Calculated properties

[LAK on r2SCAN geometries] amorphous InGaZnO4 (cooled at 270 K/ps), Ga atom (bonded to 4 O; 3.65 Å from the defect) at an O vacancy holding one H (charge +1; as H on metal; the missing O was bonded to 1 In, 1 Ga and 2 Zn; nearest metals Ga at 1.9 Å, In at 2.2 Å, Zn at 2.3 Å, Zn at 2.5 Å and Zn at 3.6 Å) (remark: such values missed their lab check; a learned potential made the glass; includes a lasting rearrangement of the glass): gallium-71 quadrupolar coupling C_Q = -16.0 MHz